Task: estimate the r2SCAN meta-GGA result for Si(Ga) (4-fold site) in Au2 Ga2 Y1 [Cmme, no. 67] (1 in every 12 substituted).
Answer: cell parameter a 6.085 Å, b-axis length 6.079 Å, unit-cell parameter c 10.54 Å, ⟨d⟩ from the doped site to its 4 NNs 2.492 Å and per-atom volume change ΔV/V0 -0.458 %

Task: estimate the HSE06+D3(BJ) result for Br(Se) (site 4 of 5) in Hf2 S3 Se5 Zr2 [P1, no. 1] (1 in every 10 substituted).
Answer: computed largest energy gap near the Fermi level 0.727 eV and computed HOMO-LUMO gap 0.000 eV

Q: What does PBEsol+D3(BJ) give for Pu2 Rh9 Ta1 [P-3m1, no. 164] (remark: doubtful: a missing or small moment may come from starting with too little spin, or none)?
A: The mean atomic volume is 14.4 Å^3/atom.

Q: What does DFT (PBEsol) give for the (10-10) surface of SrAu4CuGa2 [R-3m] (3.8 Å film) (remark: doubtful)?
A: The WF is 4.26 eV.

Task: estimate the r2SCAN meta-GGA result for a (110) slab of Ag1 In2 Sn2 [I4mm, no. 107] (film thickness 11.5 Å).
Answer: density of states within about 0.2 eV of the Fermi energy 0.396 states/eV per atom

Q: What does DFT (PBEsol) give for I(Te) in stannite Cu₂CdSnTe₄ (1 in every 16 substituted)?
A: The substitutional energy is 0.12 eV.

Q: What does GAM give for neutral Krᵢ in Ba3 Ga2 [P4/mbm, no. 127] (supercell of 30 atoms)?
A: The density of states within about 0.4 eV of the Fermi energy is 1.214 states/eV per atom.

Q: What does BEEF-vdW give for Pb substituting for Ga in Pd4Ga3Ge [R3] (1 in 12)?
A: The density of states within about 0.4 eV of the Fermi energy is 0.269 states/eV per atom.

Q: What does optB88-vdW give for a 2D sheet of Nb1 Se4 Sn1 [C2/m, no. 12] (1-layer slab)?
A: The computed energy gap is 0.00 eV.

Q: What does DFT (PBEsol) give for Al3 Cu1 Ni4 [P4/mmm, no. 123] (remark: without LO-TO splitting)?
A: The highest Γ-point phonon frequency is 360 cm^-1.

Task: estimate the SevenNet-0 (machine-learned potential) result for Cd4 Cs3 O2 Rb1 Se4 [P1, no. 1].
Answer: bulk modulus K 21 GPa

Task: estimate the r2SCAN meta-GGA result for a (110) slab of Au4 In1 Sc5 [P4/mmm, no. 123] (film thickness 9.5 Å).
Answer: average nearest-neighbor distance 2.841 Å, vertical distance between the film's topmost and bottommost nuclei 7.344 Å and shortest nearest-neighbor distance 2.766 Å

Task: estimate the HSE06 hybrid DFT result for a (010) slab of Ag2 Cd1 Se1 Si1 Te3 [Cm, no. 8] (film thickness 13.1 Å).
Answer: computed energy gap 1.49 eV

Q: What does PET-OMat-S (machine-learned potential) give for NaAgIn2Te4 [I-42m]?
A: The mean atomic volume is 37.1 Å^3/atom.

Task: estimate the HSE06 hybrid DFT result for W(Sn) in stannite-type Cu₂ZnSnS₄ (1 in every 5 substituted).
Answer: computed largest energy gap near the Fermi level 0.959 eV, computed HOMO-LUMO gap 0.959 eV, total magnetic moment per cell 2 Bohr magnetons and largest on-site spin moment 1.180 Bohr magnetons

Task: estimate the HSE06 hybrid DFT result for neutral V(O) (site 1 of 5) in LaBSiO₅ stillwellite [P3₁, no. 144] (supercell of 24 atoms).
Answer: computed largest energy gap near the Fermi level 5.311 eV and computed HOMO-LUMO gap 5.311 eV

Q: What does DFT-LDA give for C2 K1 Rb1 [Pnma, no. 62] (remark: doubtful: it includes the strain energy of another functional's geometry)?
A: The ΔEf is 0.44 eV atom⁻¹.

Task: estimate the r2SCAN meta-GGA result for neutral Oᵢ in Ca3 Cu2 O5 [Immm, no. 71] (pure-element reservoirs, 50-atom supercell).
Answer: formation enthalpy 0.41 eV

Q: What does r2SCAN meta-GGA give for a (11-20) slab of Ba1 Ni1 Sn2 [R-3m, no. 166] (film thickness 6.5 Å)?
A: The average nearest-neighbor distance is 2.816 Å, the vertical distance between the film's topmost and bottommost nuclei is 5.019 Å and the shortest nearest-neighbor distance is 2.546 Å.

Q: What does PET-MAD-S 1.6 (machine-learned potential) give for As(Si) (site 3 of 9) in Si9 Sn7 [Cm, no. 8] (1 in every 27 substituted)?
A: The substitutional energy is -0.18 eV.

Q: What does r2SCAN meta-GGA give for a (010) slab of Ge2 Ni1 Pt1 [P2₁/m, no. 11] (film thickness 9.0 Å)?
A: The E_surf is 1.45 J/m².

Q: What does HSE06 hybrid DFT give for the (11-20) surface of PdPtGe [P3m1] (8.1 Å film)?
A: The WF is 4.72 eV.

Task: estimate the r2SCAN meta-GGA result for H(O) (next to 2 Ta) in Ba3 O9 Sc1 Ta2 [P-3m1, no. 164] (1 in every 18 substituted).
Answer: cell parameter a 5.821 Å, unit-cell parameter c 7.122 Å, ⟨d⟩ from the doped site to its 2 NNs 2.119 Å and per-atom volume change ΔV/V0 0.321 %

Task: estimate the MVS result for the (0001) surface of Mg3BN3 [P63/m] (11.2 Å film).
Answer: EA 2.41 eV